Calculated properties

r2SCAN gives Zn₂AgPt₂ (space group P4/mbm) a lattice constant a of 7.394 Å, a lattice constant c of 2.836 Å, a density of 13.47 g/cm³, a mean distance to the nearest neighbour of 2.603 Å and a shortest distance between two atoms of 2.545 Å.
r2SCAN predicts that BiYLa (space group P4/nmm) has a lattice constant a of 4.677 Å, a lattice constant c of 8.990 Å, a density of 7.376 g/cm³, a mean distance to the nearest neighbour of 3.351 Å and a mean distance from Bi to its 9 nearest neighbours of 3.379 Å.
r2SCAN predicts that bromine at the selenium position (BrSe) in SnHgCu₂Se₂Te₂ (space group C2) (1/8 substitution) has a lattice constant a of 13.58 Å, a lattice constant b of 6.042 Å, a lattice constant c of 6.073 Å, a mean distance from the doped site to its 4 nearest neighbours of 2.822 Å and a change in volume per atom of 1.385 %.
r2SCAN gives In substituting for Pd (site 2 of 3) in Zr3Pd4 (space group R-3) (1 in 16) a lattice constant a of 12.63 Å, a lattice constant c of 5.584 Å, a mean distance from the doped site to its 8 nearest neighbours of 3.014 Å and a change in volume per atom of 1.680 %.
r2SCAN predicts that carbon at the arsenic position (CAs) (site 5 of 8) in Al₃Ga₃In₂As₈ (space group R3m) (12.5% C-doped) has a lattice constant a of 3.984 Å, a lattice constant c of 79.11 Å, a mean distance from the doped site to its 4 nearest neighbours of 2.313 Å and a change in volume per atom of -6.319 %.
r2SCAN predicts that Hf₁₀Ge₇ (space group P-31m) has a lattice constant a of 8.076 Å and a lattice constant c of 5.639 Å.
r2SCAN gives bismuth at the antimony position (BiSb) (5-fold site) in Pd₄ScBa₂Sb₃ (space group P-4m2) (6.67% Bi-doped) a lattice constant a of 4.673 Å, a lattice constant c of 11.13 Å, a mean distance from the doped site to its 5 nearest neighbours of 2.885 Å and a change in volume per atom of 0.519 %.
r2SCAN gives arsenic at the tellurium position (AsTe) in HgCd₂SeTe₂ (space group C2) (1/8 substitution) a lattice constant a of 7.584 Å, a lattice constant b of 4.462 Å, a lattice constant c of 10.27 Å, a mean distance from the doped site to its 4 nearest neighbours of 2.659 Å and a change in volume per atom of -2.605 %.
r²SCAN+D3(BJ) gives Te substituting for I in rhombohedral SbI3 (space group R-3) (1 in 24) a lattice constant a of 7.438 Å, a lattice constant c of 20.70 Å, a mean distance from the doped site to its 2 nearest neighbours of 2.960 Å and a change in volume per atom of -0.823 %.
r2SCAN predicts that phosphorus at the nitrogen position (PN) in ZnTi₃N (space group Cmcm) (1/6 substitution) has a lattice constant a of 3.136 Å, a lattice constant b of 10.59 Å, a lattice constant c of 8.437 Å, a mean distance from the doped site to its 6 nearest neighbours of 2.310 Å and a change in volume per atom of 3.764 %.
r2SCAN gives CuSbSnS₄ (space group Imma) a lattice constant a of 7.511 Å, a lattice constant b of 7.676 Å and a lattice constant c of 10.60 Å.
r2SCAN predicts that iron at the cobalt position (FeCo) in Ga₃NiCo₂ (space group P4/mmm) (1/8 substitution) has a lattice constant a of 2.801 Å, a lattice constant c of 8.916 Å, a mean distance from the doped site to its 14 nearest neighbours of 2.628 Å and a change in volume per atom of -0.036 %.